DFT results

crystal  space group  case  theory  remark  result  measured
Ta2Nb2CrN5  I4mm  (110) surface, 6.5 Å film  r²SCAN+rVV10  not the ground state; doubtful: the cell's symmetry or starting geometry may have kept it from a lower structure  electron work function 2.83 eV  -
KIrS2  R3m  (11-20) surface plane, 9.2 Å thick  HISS+SOC  -  theoretical smallest valence-to-conduction band gap at the same k-point 1.787 eV  -
Sr5Se4Te  I4/m  (100) surface, 9.9 Å film  HSE12s+SOC  -  theoretical smallest valence-to-conduction band gap at the same k-point 3.084 eV  -
SiN2  Pa-3  Co substituting for Si, 1 in 16  DSH  doubtful  theoretical largest energy gap near the Fermi level 3.405 eV  -
NiAu4  I4/m  (110) surface plane, 8.9 Å thick  AM05  -  E_surf 1.58 J/m2  -
Ti3GaO6  R3  -  rMS-RPBEl  doubtful: it includes the strain energy of another functional's geometry  ΔE_mix vs. R-3c Ga2O3 and R-3c Ti2O3 41.92 meV/atom  -
FeCoNi3  I4mm  (110) surface plane, 5.2 Å thick  r2SCAN  -  density of states within about 0.2 eV of the Fermi energy 0.840 states/eV per atom; spin polarization near the Fermi level -64.55 %; maximum local spin moment 3.233 μ_B  -
hafnium oxide  C2/m  (100) surface plane, 7.7 Å thick  HSE06  -  conduction band minimum below the vacuum level 2.56 eV  HfO2 (phase not stated): electron affinity = 2.7 eV
YZrN2  P4/mmm  neutral zirconium on the yttrium site (ZrY), pure-element reservoirs, 32-atom supercell  PBEsol  -  defect formation energy -0.34 eV  -
MgMnSi  P4/nmm  -  PBEsol  -  cell volume per atom 15.1 Å^3/atom  -
NbCoCuIn  F-43m  -  r2SCAN  -  formation energy from the elements 0.00 eV atom⁻¹  -
cubic CsFeF3  -  -  r2SCAN  doubtful: the run may have ended in a false, metastable or unconverged electronic or spin state  density of states within about 0.4 eV of the Fermi energy 0.491 states/eV per atom  -
GaAlBAs3  Cm  -  r2SCAN  -  cell parameter a 12.62 Å; b 3.772 Å; c-axis lattice parameter 5.448 Å  -
WVS2Se2  P1  -  PBEsol+DMFT  -  largest screened d-shell local moment in the paramagnetic phase 0.382 μ_B; max. instantaneous d moment 1.840 μ_B  -
L21 MnCo2Al  -  lead on the manganese site (PbMn), 1 of 8 replaced  optB88-vdW  doubtful: it includes the strain energy of another functional's geometry  substitution energy 2.66 eV  -
Mg6AuBi2  P-62m  neutral bismuth on the magnesium site (BiMg) (10-fold site), 27-atom supercell  r2SCAN  -  mean outward NN displacement Δr around the defect 0.094 Å; largest displacement of a host atom 0.249 Å  -